Computed values

ordered In0.25Ga0.25Al0.5P [I-4, No. 82], Cd_Al defect (site 2 of 2), 1/10 substitution by r2SCAN+rVV10 => substitution energy E_sub 2.14 eV
Nb2Cu3Al [P63/mmc], (10-10) surface, 12.8 Å film by HSE => calculated VBM–CBM gap 0.00 eV